C2 In1 Sn1 Y4 [P6̄m2] | DFT-PBEsol | N(E) within ~0.4 eV of EF: 0.582 states/eV per atom
Cs1 F6 Pd1 [R3̄m], Cu_Pd center, substitution level 1/8 | DFT-PBEsol | N(E) within ~0.4 eV of EF: 0.732 states/eV per atom | spin polarization P close to the Fermi level: -28.73 % | net μ_spin per cell: 6.996 μB | maximum local spin moment: 0.403 μB
Cd1 Hg3 Se3 Te1 [R3m], V_Se[0] center, 32 atoms per supercell, pure elements as reference | DFT-r2SCAN | E_form: 1.5 eV
Ge1 O8 Si2 Sn1 [P2/m], V_Ge[0] center, 48-atom supercell | r²SCAN+rVV10 | net μ_spin per cell: 4 μB | maximum local spin moment: 0.702 μB
Co1 Mn3 [Fm3̄m] | DFT-PBEsol (remark: doubtful) | a-axis length: 5.612 Å
Cd1 K1 Li1 O2 [C2/m] | DFT-PBEsol | GH: 19.98 GPa | E_VRH: 53.29 GPa | frequency of the highest optical mode at Γ in the computed cell: 508.3 cm-1 | ν_VRH: 0.334 | polycrystalline P-wave velocity: 4.375 km s⁻¹ | polycrystalline transverse sound velocity: 2.185 km s⁻¹
Ge1 Si1 Zr3 [Cmmm] | DFT-r2SCAN | E_form: -0.9 eV per atom
As1 Hg1 Sb1 [P3m1] | DFT-PBEsol | average volume per atom: 25 Å^3/atom
Ag6 Ca5 Sr1 [P2/m], V_Ca[0] center (site 1 of 3), 24 atoms per supercell, pure elements as reference | BEEF-vdW (remark: doubtful: it includes the strain energy of another functional's geometry) | E_form: 0.8 eV
(010) C5 O1 Zr6 surface [C2/m], thickness t = 14.8 Å | DFT-HSE06 | computed bandgap energy: 0.0 eV
YCu3Al2 [Cmcm], La substituting for Y, 1 in 4 | DFT-PBEsol | N(E) within ~0.4 eV of EF: 0.431 states/eV per atom
Os1 S1 Sb1 [P2₁/c] | B3LYP | computed bandgap energy: 2.4 eV; vs observed: band gap = 1.2 eV (thermal gap, from data above 700 K, resistivity vs temperature)